Calculations on IrPtNi2Si4 (Pm) (-1% uniaxial strain along [001]) with MACE-MPA-0 (machine-learned potential) yield an energy relative to the unstrained cell of 0.577 meV/atom and a uniaxial stress, positive in tension of -1.331 GPa. Calculations on In4Al2P3As3 (Pmm2) (-1% biaxial strain in the (001) plane) with DFT (PBEsol) yield an energy relative to the unstrained cell of 1.474 meV/atom and a mean in-plane stress, positive in tension of -0.944 GPa.